Computed values

## an extra P atom in amorphous TaB2, relaxed from the largest voids, mean over sites
r2SCAN meta-GGA results
remark: this method missed its lab check; a learned potential made the glass; single hops understate the barrier to diffusion
min Em (single hop): 1.67 eV
insertion energy at the transition state of the easiest hop, with respect to bulk P: 2.94 eV

## an extra Re atom in amorphous Mo2C, relaxed from the largest voids, mean over sites
RPBE on r²SCAN geometries results
remark: the same calculation in r2SCAN missed its lab check; a learned potential made the glass; other atoms move most in some hops; single hops understate the barrier to diffusion
min Em (single hop): 1.97 eV
insertion energy at the transition state of the easiest hop, with respect to bulk Re: 3.23 eV

## an extra Ga atom in amorphous W2C, relaxed from the largest voids, mean over sites
RPBE on r²SCAN geometries results
remark: the same calculation in r2SCAN missed its lab check; a learned potential made the glass; other atoms move most in some hops; single hops understate the barrier to diffusion
min Em (single hop): 2.22 eV

## added Li atom in a-Ru70Ta30, relaxed from the largest voids, mean over sites
r2SCAN meta-GGA results
remark: this method missed its lab check; a learned potential made the glass; single hops understate the barrier to diffusion
min Em (single hop): 1.19 eV